DFT results

Calculations on IrY4Se2S (Imma, no. 74) with r2SCAN meta-GGA yield a calculated band gap including spin-orbit coupling of 0.00 eV.

Calculations on Ca2YScTe4 (P2/m) with HSE06 hybrid DFT yield a calculated band gap including spin-orbit coupling of 0.00 eV.

With r2SCAN meta-GGA, we obtain for V3W2 (C2/m) a calculated band gap including spin-orbit coupling of 0.00 eV.

With r2SCAN+rVV10, we obtain for Bi8Au2Rh (C2/m, no. 12) a calculated band gap including spin-orbit coupling of 0.00 eV.

Calculations on In2Au4Ba (I4/mmm, no. 139) with r2SCAN meta-GGA yield a calculated band gap including spin-orbit coupling of 0.00 eV.

With r2SCAN+rVV10, we obtain for MnTaTe4 (P2/m) a calculated band gap including spin-orbit coupling of 0.00 eV.

With r2SCAN+rVV10, we obtain for U3Tl2NaSe8 (R3m, no. 160) a calculated band gap including spin-orbit coupling of 0.00 eV.

Calculations on SrAu2In5 (Immm) with r2SCAN meta-GGA yield a calculated band gap including spin-orbit coupling of 0.00 eV.

With r2SCAN meta-GGA, we obtain for HfCrSi (Pnma) a calculated band gap including spin-orbit coupling of 0.00 eV.

With r2SCAN meta-GGA, we obtain for SrLa2Ir9 (R-3m) a calculated band gap including spin-orbit coupling of 0.00 eV.

With r2SCAN meta-GGA, we obtain for Ni2TaB2 (I4/mmm, no. 139) a calculated band gap including spin-orbit coupling of 0.00 eV.

Calculations on Pu3AgNa4S8 (R-3m, no. 166) with r2SCAN meta-GGA yield a calculated band gap including spin-orbit coupling of 0.00 eV.

With r2SCAN meta-GGA, we obtain for Au8Cu2Pd3 (P2/m, no. 10) a calculated band gap including spin-orbit coupling of 0.00 eV.

Calculations on Ga2Nb3TaC2 (P3m1, no. 156) with r2SCAN meta-GGA yield a calculated band gap including spin-orbit coupling of 0.00 eV.

With r2SCAN meta-GGA, we obtain for MgIn12Sn6 (R-3) a calculated band gap including spin-orbit coupling of 0.00 eV.

With r2SCAN meta-GGA, we obtain for Ru2Fr3O8 (R-3m, no. 166) a calculated band gap including spin-orbit coupling of 0.00 eV.

Calculations on Pt2MgY (P4/mmm, no. 123) with r2SCAN meta-GGA yield a calculated band gap including spin-orbit coupling of 0.00 eV.

With r2SCAN meta-GGA, we obtain for Au2Pd3Mg3 (Pmmm, no. 47) a calculated band gap including spin-orbit coupling of 0.00 eV.

Calculations on Ta2YN4 (Cmcm, no. 63) with HSE06 hybrid DFT yield a calculated band gap including spin-orbit coupling of 0.00 eV.

With r2SCAN meta-GGA, we obtain for PaPd2Ba3O9 (P-3m1, no. 164) a calculated band gap including spin-orbit coupling of 0.00 eV.

With HSE06 hybrid DFT, we obtain for AsTe (P-3m1, no. 164) a calculated band gap including spin-orbit coupling of 0.00 eV.

Calculations on WBiLi2O6 (R3, no. 146) with r2SCAN meta-GGA yield a calculated band gap including spin-orbit coupling of 0.00 eV.

With r2SCAN meta-GGA, we obtain for La2AuIn (Fm-3m) a calculated band gap including spin-orbit coupling of 0.00 eV.

Calculations on Sr3Al2SnO9 (P-3m1) with r2SCAN meta-GGA yield a calculated band gap including spin-orbit coupling of 0.00 eV.